First-principles data

r2SCAN run on Co2AgAl intermetallic (P-6m2) finished: E_form = 0.12 eV per atom
PBEsol run on EuHg3, (0001) film, about 8 Å thick, with La for the outermost Eu finished: ⟨dNN⟩ = 3.153 Å, thickness between the outermost atoms = 5.244 Å, distance from a substituent to the closest unsubstituted atom of the slab = 3.190 Å
DD-PBE0 run on KHClI (Pm), Ba atom occupying a K lattice site, 1/8 substitution finished: calculated max. energy gap near EF = 4.958 eV, total spin moment ms of the cell = 1 Bohr magnetons, maximum spin magnetic moment on a single atom = 0.049 Bohr magnetons
WC run on RhPtSi (F-43m), neutral Si vacancy, 48-atom cell, from the pure elements (remark: doubtful: it includes the strain energy of another functional's geometry) finished: energy of formation = 4.94 eV